r2SCAN on r2SCAN+rVV10 geometries run on hydroxylated monoclinic ZrO2(-111), with 4.5 bridging OH per nm², surface Zr atom (bonded to 6 O; 1.3 Å below the adsorbate-free surface's top heavy atom) beside the adsorbed product of the step O-H* + (O)2Zr(NMe2)2* → (O)3Zr(NMe2)* + HNMe2 (earlier: Zr(NMe2)4 binds at O-H and loses NMe2 as HNMe2, then the grafted group loses NMe2 as HNMe2 to another O-H), coverage 0.75 per nm² (remark: the product may have lower forms; less sure, as electrons probably drifted into a level that the hole pulls down) finished: q_Bader(Zr) with the core hole (hole charge included) = 2.67 e